1. NbWCN (Amm2): r²SCAN+SOC average volume per atom 10.7 A^3/atom
2. SrTiGe (P4/nmm), on the lattice of SrMnGe: PBEsol (remark: without LO-TO splitting) highest Γ-point phonon frequency 267 1/cm